{"formula": "Ga₂AlAs₃", "sg": "C222", "xc": "PBE", "orientationally averaged effective hole mass (harmonic average) [m_0]": 0.107, "total energy with respect to the I4̄m2-ordered phase [meV per atom]": 0.551}
{"formula": "tantalum(V) oxide", "sg": "Cmmm", "case": "(001)-plane biaxial strain: +1%", "xc": "PBEsol", "orientationally averaged effective hole mass (harmonic average) [m_0]": 2.195, "average in-plane normal stress (+ tensile, − compressive) [GPa]": 5.627}
{"formula": "Ge₃Sc₂Se₃Te₃", "sg": "C2/m", "xc": "PBE", "remark": "doubtful: the gap is so narrow that the bands may be inverted", "orientationally averaged effective hole mass (harmonic average) [m_0]": 0.345}
{"formula": "Ge₅SiN₈", "sg": "I4̄", "case": "+1% biaxial strain parallel to (001), zero out-of-plane strain", "xc": "PBEsol", "remark": "doubtful", "orientationally averaged effective hole mass (harmonic average) [m_0]": 1.445, "E_strain [meV per atom]": 2.551}
{"formula": "In3AlO6", "sg": "R3", "xc": "r2SCAN", "remark": "doubtful", "orientationally averaged effective hole mass (harmonic average) [m_0]": 2.617}
{"formula": "La₃Al₃N₂O₆", "sg": "Cm", "case": "+1.2% [001] uniaxial strain", "xc": "PBEsol", "orientationally averaged effective hole mass (harmonic average) [m_0]": 3.832, "E_strain [meV per atom]": 1.016, "axial stress under uniaxial loading (tensile positive) [GPa]": 1.942}
{"formula": "strontium hafnium oxide", "sg": "Pm3̄m", "case": "under 20 GPa", "xc": "r2SCAN", "remark": "doubtful", "orientationally averaged effective hole mass (harmonic average) [m_0]": 1.165}
{"formula": "HgBe₃S₂Se₂", "sg": "Pmm2", "case": "(010)-plane biaxial strain: +2%", "xc": "LDA (VWN)", "orientationally averaged effective hole mass (harmonic average) [m_0]": 0.630}
{"formula": "Al3B2P2As3", "sg": "R3m", "case": "-2% biaxial strain in the (11-20) plane", "xc": "PBE", "orientationally averaged effective hole mass (harmonic average) [m_0]": 0.312, "E_strain [meV per atom]": 9.862, "average in-plane normal stress (+ tensile, − compressive) [GPa]": -4.290}
{"formula": "beta-bismuth(I) iodide", "case": "(100)-plane biaxial strain: +3.6%", "xc": "rev-vdW-DF2", "orientationally averaged effective hole mass (harmonic average) [m_0]": 0.255}
{"formula": "wurtzite ZnO", "sg": "P63mc", "case": "+2% uniaxial strain along [1-100], other dimensions held", "experimental value": "unstrained ZnO (wurtzite, P63mc): hole mass = 0.59 m_e", "xc": "PBE+U", "orientationally averaged effective hole mass (harmonic average) [m_0]": 0.598}
{"formula": "Y₂GaInN₄", "sg": "I4̄m2", "xc": "LDA", "orientationally averaged effective hole mass (harmonic average) [m_0]": 0.871}